DFT results

DFT (r2SCAN) gives CuFeAlSe4 (P4122) a principal component of the electric field gradient at the aluminum site of 0.18 ×10²¹ V/m², an Al quadrupolar asymmetry parameter η_Q of 0.99, an abs(C_Q) for Al of 0.653 MHz and a highest-frequency Al NQR line of 0.173 MHz.